DFT-r2SCAN run on amorphous 3:2:1 indium-gallium-zinc oxide, In atom (neighbours O at 2.04, 2.06, 2.07 and 2.07 Å; nearest metal Ga at 3.27 Å; 5.02 Å from the defect) at an O vacancy (charge +1; the missing O was bonded to 1 In, 1 Ga and 1 Zn; nearest metals Ga at 1.9 Å, Zn at 2.5 Å, In at 2.6 Å, In at 3.1 Å and Ga at 3.4 Å) (remark: not checked against measurements; a learned potential made the glass; it may ionize in a larger cell; this method's Ga and In couplings were 30 to 70% too small in two measured radicals; the isotropic part lacks core polarization; this form is never the stable one in HSE06) finished: a_iso(¹¹⁵In) = 186 MHz, smallest-magnitude principal value of the ¹¹⁵In hyperfine tensor = 183 MHz, ¹¹⁵In A-tensor principal value (middle by absolute value) = 183 MHz, principal hyperfine parameter A_ii of ¹¹⁵In (largest in magnitude) = 193 MHz